## low-density amorphous InGaZnO4 (5.24 g/cm³), In atom (with a share of the trapped electrons; neighbours O at 2.09, 2.18, 2.19 and 2.19 Å; nearest metal In at 2.86 Å; 2.59 Å from the defect) at interstitial H (charge -1; as a hydroxyl; nearest metals In at 2.6 Å, Zn at 2.6 Å, Ga at 3.0 Å, Ga at 3.0 Å and Ga at 3.1 Å)
r2SCAN ΔSCF results
remark: not checked against measurements; a learned potential made the glass; metals trap two of the electrons, and in HSE06 such forms are almost never as stable as charge +1; without the cell's charged background, about 0.2 eV higher per unit of positive charge
ΔBE(In 3d) relative to the In mean in the defect-free film: -0.37 eV

## amorphous In2O3, In atom (with a share of the trapped electrons; neighbours O at 2.14, 2.22, 2.23, 2.25 and 2.32 Å; nearest metal In at 2.94 Å; 2.48 Å from the defect) at interstitial H (charge -1; as a hydroxyl; nearest metals In at 2.5 Å, In at 2.5 Å, In at 2.6 Å, In at 2.8 Å and In at 2.8 Å)
HSE06 ΔSCF on r2SCAN geometries results
remark: not checked against measurements; a learned potential made the glass; it may ionize in a larger cell; metals trap two of the electrons, and in HSE06 such forms are almost never as stable as charge +1; includes a lasting rearrangement of the glass; without the cell's charged background, about 0.2 eV higher per unit of positive charge
ΔBE(In 3d) relative to the In mean in the defect-free film: -0.76 eV